First-principles data

transition-state theory on rev-vdW-DF2//r²SCAN+rVV10 (no better than guessing on published processes) gives the initial uptake of tricarbonyl(trimethylenemethane)ruthenium after the inhibitor 1,2,4-triazole (100 Pa; a full layer wherever it stays) on clean TiN(100) vs. a-SiO₂ with 4.1 OH/nm² (P_prec = 10 Pa) (remark: this method missed its lab check on sticking probabilities; first steps on ideal surfaces, not a film's selectivity; one patch of a glass that a learned potential made; the limits are for a further step that takes 1 s or no time; the reference surface relaxed to a lower form; the slab has a lower form; this approach missed its lab check on selectivity; uptake on TiN(100) may be too low) a lower limit of the base-10 logarithm of the rate of uptake on TiN(100) relative to that on SiO₂ at 250 °C of -5.3, a lower limit of the base-10 logarithm of the rate of uptake on TiN(100) relative to that on SiO₂ at 350 °C of -4.6, an upper limit of the common logarithm of the ratio of the uptake rate on the (100) surface of TiN to that on SiO₂ at 250 °C of -3.0 and an upper limit of the common logarithm of the ratio of the uptake rate on the (100) surface of TiN to that on SiO₂ at 350 °C of -0.6.